First-principles data

- the aqueous cleavage of the Zr-O bond of Zr(OH)3-OSi(OH)3 (a cluster model of a silicate of Zr) by HF2⁻, 3 further explicit waters, etchant at 1 mol/L, a path on which the metal first binds the new group: ωB97M-V/SMD//B3LYP-D4 (remark: this method missed its lab check; the metal has fewer neighbors than in many solids, so may react far more easily than its film; the metal may hold too few waters; ωB97M-V's barriers on metals are below measured ones; forms with a further bridge, which can be much lower, were left out) gas-phase electronic part of the Gibbs energy barrier at 25 °C 38.2 kJ/mol, continuum solvation part of the Gibbs energy barrier at 25 °C 19.3 kJ/mol, zero-point part of the Gibbs energy barrier at 25 °C -3.8 kJ/mol, thermal enthalpy part of the Gibbs energy barrier at 25 °C -1.9 kJ/mol, entropic (-TΔS) part of the Gibbs energy barrier at 25 °C 3.0 kJ/mol
- reaction in water of the H₂PO₄⁻ anion with the silicon nitride model compound Si(OH)₃-N(SiH₃)₂ to break the Si–N bond, 3 additional explicit water molecules, 1 M etchant, associative mechanism: ωB97M-V/SMD//B3LYP-D4 (remark: this method missed its lab check; ωB97M-V's Si-N barriers are far below those from measured etch rates) gas-phase electronic part of the Gibbs energy barrier at 25 °C -133.1 kJ/mol, continuum solvation part of the Gibbs energy barrier at 25 °C 133.2 kJ/mol, zero-point part of the Gibbs energy barrier at 25 °C 6.3 kJ/mol, thermal enthalpy part of the Gibbs energy barrier at 25 °C -3.8 kJ/mol, entropic (-TΔS) part of the Gibbs energy barrier at 25 °C 64.6 kJ/mol
- H₃PO₄-mediated Si–N bond cleavage in the Si(NH₂)₂(OH)-NH₂ cluster model of SiN_x in water, 3 additional explicit water molecules, 1 M etchant, associative mechanism: ωB97M-V/SMD//B3LYP-D4 (remark: this method missed its lab check; ωB97M-V's Si-N barriers are far below those from measured etch rates) gas-phase electronic part of the Gibbs energy barrier at 25 °C 40.7 kJ/mol, continuum solvation part of the Gibbs energy barrier at 25 °C 16.5 kJ/mol, zero-point part of the Gibbs energy barrier at 25 °C -11.5 kJ/mol, thermal enthalpy part of the Gibbs energy barrier at 25 °C 2.3 kJ/mol, entropic (-TΔS) part of the Gibbs energy barrier at 25 °C -5.7 kJ/mol
- aqueous-phase Hf–N bond scission by F⁻ in the model cluster Hf(OH)₃-NH₂ for the oxidised surface of hafnium nitride, 1 M etchant, 3 more waters treated explicitly, bond from the metal to the incoming group forms first: ωB97M-V/SMD//B3LYP-D4 (remark: this method missed its lab check; the metal has fewer neighbors than in many solids, so may react far more easily than its film; the metal may hold too few waters; ωB97M-V's barriers on metals are below measured ones) gas-phase electronic part of the Gibbs energy barrier at 25 °C -2.6 kJ/mol, continuum solvation part of the Gibbs energy barrier at 25 °C 43.3 kJ/mol, zero-point part of the Gibbs energy barrier at 25 °C 2.0 kJ/mol, thermal enthalpy part of the Gibbs energy barrier at 25 °C -2.9 kJ/mol, entropic (-TΔS) part of the Gibbs energy barrier at 25 °C 6.1 kJ/mol
- Si–O bond cleavage in SiF₃-OSiH₃ (a cluster model of SiO₂) by aqueous F⁻ in the presence of NH₄⁺, associative reaction path, 1 M etchant as a preformed complex, 3 added explicit waters: ωB97M-V/SMD//B3LYP-D4 (remark: this method missed its lab check) gas-phase electronic part of the Gibbs energy barrier at 25 °C 158.9 kJ/mol, continuum solvation part of the Gibbs energy barrier at 25 °C -125.1 kJ/mol, zero-point part of the Gibbs energy barrier at 25 °C -6.3 kJ/mol, thermal enthalpy part of the Gibbs energy barrier at 25 °C -8.1 kJ/mol, entropic (-TΔS) part of the Gibbs energy barrier at 25 °C 17.0 kJ/mol
- the aqueous oxidation of the Si-Si bond of Si(SiH3)2F-SiH3 (a cluster model of silicon) by HO2⁻, 3 further explicit waters, etchant at 1 mol/L, multistep oxidation: ωB97M-V/SMD//B3LYP-D4 (remark: this method missed its lab check; rough, as its top isn't a saddle) gas-phase electronic part of the Gibbs energy barrier at 25 °C 64.1 kJ/mol, continuum solvation part of the Gibbs energy barrier at 25 °C -24.4 kJ/mol, zero-point part of the Gibbs energy barrier at 25 °C -7.3 kJ/mol, thermal enthalpy part of the Gibbs energy barrier at 25 °C 0.7 kJ/mol, entropic (-TΔS) part of the Gibbs energy barrier at 25 °C -3.3 kJ/mol
- the aqueous cleavage of the Si-N bond of Si(OH)3-NH2 (a cluster model of silicon nitride) by OH⁻, 1 further explicit water, etchant at 1 mol/L, associative path: ωB97M-V/SMD//B3LYP-D4 (remark: this method missed its lab check; with so few waters the separated reactants lie too high, so the etchant seems too reactive; ωB97M-V's Si-N barriers are far below those from measured etch rates) gas-phase electronic part of the Gibbs energy barrier at 25 °C 26.1 kJ/mol, continuum solvation part of the Gibbs energy barrier at 25 °C 21.1 kJ/mol, zero-point part of the Gibbs energy barrier at 25 °C -4.2 kJ/mol, thermal enthalpy part of the Gibbs energy barrier at 25 °C -2.4 kJ/mol, entropic (-TΔS) part of the Gibbs energy barrier at 25 °C 6.0 kJ/mol
- reaction in water of the OH⁻ anion with the silicon nitride model compound Si(NH₂)₂F-N(SiH₃)₂ to break the Si–N bond, 3 additional explicit water molecules, 1 M etchant, associative mechanism: ωB97M-V/SMD//B3LYP-D4 (remark: this method missed its lab check; probably overstates the barrier, as another protonated group would leave first; ωB97M-V's Si-N barriers are far below those from measured etch rates) gas-phase electronic part of the Gibbs energy barrier at 25 °C -29.3 kJ/mol, continuum solvation part of the Gibbs energy barrier at 25 °C 77.3 kJ/mol, zero-point part of the Gibbs energy barrier at 25 °C -3.1 kJ/mol, thermal enthalpy part of the Gibbs energy barrier at 25 °C -3.7 kJ/mol, entropic (-TΔS) part of the Gibbs energy barrier at 25 °C 9.5 kJ/mol
- cleavage of the Si-N bond in Si(NH₂)₂F-NHSiH₃ (Si3N4 cluster model) by aqueous HF in the presence of HCl, associative reaction path, 1 M etchant as a preformed complex, 3 added explicit waters: ωB97M-V/SMD//B3LYP-D4 (remark: this method missed its lab check; probably overstates the barrier, as another protonated group would leave first; ωB97M-V's Si-N barriers are far below those from measured etch rates) gas-phase electronic part of the Gibbs energy barrier at 25 °C 20.1 kJ/mol, continuum solvation part of the Gibbs energy barrier at 25 °C 23.6 kJ/mol, zero-point part of the Gibbs energy barrier at 25 °C -9.3 kJ/mol, thermal enthalpy part of the Gibbs energy barrier at 25 °C 1.5 kJ/mol, entropic (-TΔS) part of the Gibbs energy barrier at 25 °C -4.2 kJ/mol
- combined attack of HF and H₃O⁺ in aqueous solution that cleaves the Si–N bond at a Si(OH)-NH vertex of the Si₄(NH)₆ cage (silicon nitride cluster model, H on the other vertices), 1 M pre-complexed etchant, +3 explicit H2O, direct reaction, no adduct formed: ωB97M-V/SMD//B3LYP-D4 (remark: this method missed its lab check; ωB97M-V's Si-N barriers are far below those from measured etch rates) gas-phase electronic part of the Gibbs energy barrier at 25 °C 10.5 kJ/mol, continuum solvation part of the Gibbs energy barrier at 25 °C -2.4 kJ/mol, zero-point part of the Gibbs energy barrier at 25 °C 3.0 kJ/mol, thermal enthalpy part of the Gibbs energy barrier at 25 °C 0.6 kJ/mol, entropic (-TΔS) part of the Gibbs energy barrier at 25 °C -0.2 kJ/mol
- aqueous Ti(OH)₃-OTi(OH)₃ + HBr reaction (Ti–O cleavage, TiO₂ cluster model), 1 M pre-complexed etchant, +3 explicit H2O, new metal-ligand bond forms first: ωB97M-V/SMD//B3LYP-D4 (remark: this method missed its lab check; the metal has fewer neighbors than in many solids, so may react far more easily than its film; the metal may hold too few waters; ωB97M-V's barriers on metals are below measured ones; forms with a further bridge, which can be much lower, were left out) gas-phase electronic part of the Gibbs energy barrier at 25 °C 59.1 kJ/mol, continuum solvation part of the Gibbs energy barrier at 25 °C 13.0 kJ/mol, zero-point part of the Gibbs energy barrier at 25 °C -15.4 kJ/mol, thermal enthalpy part of the Gibbs energy barrier at 25 °C 0.9 kJ/mol, entropic (-TΔS) part of the Gibbs energy barrier at 25 °C -2.7 kJ/mol
- H₃PO₄-mediated Si–N bond cleavage in the SiF₃-N(SiH₃)₂ cluster model of SiN_x in water, 3 additional explicit water molecules, 1 M etchant, associative mechanism: ωB97M-V/SMD//B3LYP-D4 (remark: this method missed its lab check; ωB97M-V's Si-N barriers are far below those from measured etch rates) gas-phase electronic part of the Gibbs energy barrier at 25 °C -49.8 kJ/mol, continuum solvation part of the Gibbs energy barrier at 25 °C 27.8 kJ/mol, zero-point part of the Gibbs energy barrier at 25 °C 2.3 kJ/mol, thermal enthalpy part of the Gibbs energy barrier at 25 °C -4.4 kJ/mol, entropic (-TΔS) part of the Gibbs energy barrier at 25 °C 68.1 kJ/mol
- cleavage of the Si–Si bond in the Si cluster model Si(SiH₃)₃-SiH₃ by aqueous HF₂⁻, 3 additional explicit water molecules, 1 M etchant, associative mechanism: ωB97M-V/SMD//B3LYP-D4 (remark: this method missed its lab check) gas-phase electronic part of the Gibbs energy barrier at 25 °C 27.5 kJ/mol, continuum solvation part of the Gibbs energy barrier at 25 °C 48.3 kJ/mol, zero-point part of the Gibbs energy barrier at 25 °C 0.1 kJ/mol, thermal enthalpy part of the Gibbs energy barrier at 25 °C 2.2 kJ/mol, entropic (-TΔS) part of the Gibbs energy barrier at 25 °C 52.0 kJ/mol
- the aqueous oxidation of the Ge-Ge bond of GeH(OH)2-GeH3 (a cluster model of germanium) by HO2⁻, 3 further explicit waters, etchant at 1 mol/L, multistep oxidation: ωB97M-V/SMD//B3LYP-D4 (remark: this method missed its lab check; probably too high, as this functional overestimates saddles with a long O-O bond; ωB97M-V's barriers for Ge and SiGe are far above those from measured etch rates) gas-phase electronic part of the Gibbs energy barrier at 25 °C -70.9 kJ/mol, continuum solvation part of the Gibbs energy barrier at 25 °C 91.4 kJ/mol, zero-point part of the Gibbs energy barrier at 25 °C 7.5 kJ/mol, thermal enthalpy part of the Gibbs energy barrier at 25 °C -1.3 kJ/mol, entropic (-TΔS) part of the Gibbs energy barrier at 25 °C 56.9 kJ/mol
- Cl⁻-induced Ta–O bond scission in the Ta₂O₅ model cluster TaO(OH)₂-OTaO(OH)₂ in water, 1 M etchant, 3 more waters treated explicitly, bond from the metal to the incoming group forms first: ωB97M-V/SMD//B3LYP-D4 (remark: this method missed its lab check; the metal has fewer neighbors than in many solids, so may react far more easily than its film; the metal may hold too few waters; ωB97M-V's barriers on metals are below measured ones; forms with a further bridge, which can be much lower, were left out) gas-phase electronic part of the Gibbs energy barrier at 25 °C 45.8 kJ/mol, continuum solvation part of the Gibbs energy barrier at 25 °C 15.4 kJ/mol, zero-point part of the Gibbs energy barrier at 25 °C 1.9 kJ/mol, thermal enthalpy part of the Gibbs energy barrier at 25 °C -2.7 kJ/mol, entropic (-TΔS) part of the Gibbs energy barrier at 25 °C 3.3 kJ/mol
- the aqueous oxidation of the Si-H bond of Si(SiH3)(SnH3)(OH)-H (a cluster model of SiGeSn) by peracetic acid, 3 further explicit waters, etchant at 1 mol/L, multistep oxidation: ωB97M-V/SMD//B3LYP-D4 (remark: this method missed its lab check) gas-phase electronic part of the Gibbs energy barrier at 25 °C 68.8 kJ/mol, continuum solvation part of the Gibbs energy barrier at 25 °C -11.6 kJ/mol, zero-point part of the Gibbs energy barrier at 25 °C 1.6 kJ/mol, thermal enthalpy part of the Gibbs energy barrier at 25 °C -1.9 kJ/mol, entropic (-TΔS) part of the Gibbs energy barrier at 25 °C 58.6 kJ/mol
- the aqueous cleavage of the Ge-O bond of Ge(OH)2F-OGe(OH)3 (a cluster model of GeO2) by HF2⁻, 3 further explicit waters, etchant at 1 mol/L, associative path: ωB97M-V/SMD//B3LYP-D4 (remark: this method missed its lab check) gas-phase electronic part of the Gibbs energy barrier at 25 °C 99.8 kJ/mol, continuum solvation part of the Gibbs energy barrier at 25 °C -66.4 kJ/mol, zero-point part of the Gibbs energy barrier at 25 °C -3.4 kJ/mol, thermal enthalpy part of the Gibbs energy barrier at 25 °C -1.5 kJ/mol, entropic (-TΔS) part of the Gibbs energy barrier at 25 °C 4.5 kJ/mol
- the aqueous cleavage of the Hf-O bond of Hf(OH)3-OHf(OH)3 (a cluster model of HfO2) by oxalic acid, 3 further explicit waters, etchant at 1 mol/L, a path on which the metal first binds the new group: ωB97M-V/SMD//B3LYP-D4 (remark: this method missed its lab check; rough, as its top isn't a saddle; the metal has fewer neighbors than in many solids, so may react far more easily than its film; the metal may hold too few waters; ωB97M-V's barriers on metals are below measured ones; forms with a further bridge, which can be much lower, were left out) gas-phase electronic part of the Gibbs energy barrier at 25 °C -3.3 kJ/mol, continuum solvation part of the Gibbs energy barrier at 25 °C 79.1 kJ/mol, zero-point part of the Gibbs energy barrier at 25 °C -5.4 kJ/mol, thermal enthalpy part of the Gibbs energy barrier at 25 °C -1.0 kJ/mol, entropic (-TΔS) part of the Gibbs energy barrier at 25 °C 1.4 kJ/mol
- the aqueous cleavage of the Ti-O bond of Ti(OH)3-OSi(OH)3 (a cluster model of a silicate of Ti) by HF, 3 further explicit waters, etchant at 1 mol/L, a path on which the metal first binds the new group: ωB97M-V/SMD//B3LYP-D4 (remark: this method missed its lab check; the metal has fewer neighbors than in many solids, so may react far more easily than its film; the metal may hold too few waters; ωB97M-V's barriers on metals are below measured ones; forms with a further bridge, which can be much lower, were left out) gas-phase electronic part of the Gibbs energy barrier at 25 °C 79.3 kJ/mol, continuum solvation part of the Gibbs energy barrier at 25 °C -36.1 kJ/mol, zero-point part of the Gibbs energy barrier at 25 °C -6.7 kJ/mol, thermal enthalpy part of the Gibbs energy barrier at 25 °C -0.3 kJ/mol, entropic (-TΔS) part of the Gibbs energy barrier at 25 °C -0.4 kJ/mol
- Si–H bond cleavage in Si(OH)₂F-H by OH⁻ in aqueous solution, 3 additional explicit water molecules, 1 M etchant, associative mechanism: ωB97M-V/SMD//B3LYP-D4 (remark: this method missed its lab check) gas-phase electronic part of the Gibbs energy barrier at 25 °C 48.0 kJ/mol, continuum solvation part of the Gibbs energy barrier at 25 °C 7.4 kJ/mol, zero-point part of the Gibbs energy barrier at 25 °C -10.8 kJ/mol, thermal enthalpy part of the Gibbs energy barrier at 25 °C -2.2 kJ/mol, entropic (-TΔS) part of the Gibbs energy barrier at 25 °C 4.2 kJ/mol
- Si-Si bond oxidation step with HO₂⁻(aq) for Si(OH)₂-Si on a (100)-like edge of a ten-atom cage cluster cut from bulk Si and terminated with H, 3 additional explicit water molecules, 1 M etchant, stepwise oxidation: ωB97M-V/SMD//B3LYP-D4 (remark: this method missed its lab check) gas-phase electronic part of the Gibbs energy barrier at 25 °C 30.4 kJ/mol, continuum solvation part of the Gibbs energy barrier at 25 °C 4.8 kJ/mol, zero-point part of the Gibbs energy barrier at 25 °C -4.3 kJ/mol, thermal enthalpy part of the Gibbs energy barrier at 25 °C -0.9 kJ/mol, entropic (-TΔS) part of the Gibbs energy barrier at 25 °C 2.7 kJ/mol
- the aqueous cleavage of the Sc-O bond of ScF2(H2O)-OSc(OH)2(H2O) (a cluster model of Sc2O3) by HF with H3O⁺, 3 further explicit waters, etchant at 1 mol/L, its parts already together, a path on which the metal first binds the new group: ωB97M-V/SMD//B3LYP-D4 (remark: this method missed its lab check; the metal has fewer neighbors than in many solids, so may react far more easily than its film; the metal may hold too few waters; ωB97M-V's barriers on metals are below measured ones; forms with a further bridge, which can be much lower, were left out) gas-phase electronic part of the Gibbs energy barrier at 25 °C 112.9 kJ/mol, continuum solvation part of the Gibbs energy barrier at 25 °C -55.7 kJ/mol, zero-point part of the Gibbs energy barrier at 25 °C -5.6 kJ/mol, thermal enthalpy part of the Gibbs energy barrier at 25 °C -1.5 kJ/mol, entropic (-TΔS) part of the Gibbs energy barrier at 25 °C 0.7 kJ/mol
- reaction in water of the HF₂⁻ anion with the silicon nitride model compound Si(NH₂)₂F-NHSiH₃ to break the Si–N bond, 4 additional explicit water molecules, 1 M etchant, associative mechanism: ωB97M-V/SMD//B3LYP-D4 (remark: this method missed its lab check; probably overstates the barrier, as another protonated group would leave first; another path, with a much lower barrier, may be taken instead; ωB97M-V's Si-N barriers are far below those from measured etch rates) gas-phase electronic part of the Gibbs energy barrier at 25 °C 103.2 kJ/mol, continuum solvation part of the Gibbs energy barrier at 25 °C -42.5 kJ/mol, zero-point part of the Gibbs energy barrier at 25 °C -15.5 kJ/mol, thermal enthalpy part of the Gibbs energy barrier at 25 °C -1.4 kJ/mol, entropic (-TΔS) part of the Gibbs energy barrier at 25 °C 3.0 kJ/mol
- Hf–O bond cleavage in Hf(OH)₂F-OHf(OH)₃ (a cluster model of HfO₂) by H₂O₂ in aqueous solution with the reagent's O–O bond left intact, 1 M etchant, 3 more waters treated explicitly, bond from the metal to the incoming group forms first: ωB97M-V/SMD//B3LYP-D4 (remark: this method missed its lab check; the metal has fewer neighbors than in many solids, so may react far more easily than its film; the metal may hold too few waters; ωB97M-V's barriers on metals are below measured ones; forms with a further bridge, which can be much lower, were left out) gas-phase electronic part of the Gibbs energy barrier at 25 °C 54.5 kJ/mol, continuum solvation part of the Gibbs energy barrier at 25 °C 9.9 kJ/mol, zero-point part of the Gibbs energy barrier at 25 °C -4.7 kJ/mol, thermal enthalpy part of the Gibbs energy barrier at 25 °C 0.4 kJ/mol, entropic (-TΔS) part of the Gibbs energy barrier at 25 °C -2.4 kJ/mol